Simulation summary

BEEF-vdW run on Ba₂ZrFeO₆ (Fm3̄m) finished: density of states within about 0.2 eV of the Fermi level = 0.224 states/eV per atom, spin polarisation near the Fermi level = 57.01 %, largest spin moment on one atom = 3.308 μB
MACE-MPA-0 (machine-learned potential) run on CuHg2GaTe4 (Cm) (remark: without LO-TO splitting) finished: highest zone-center phonon frequency = 174 cm-1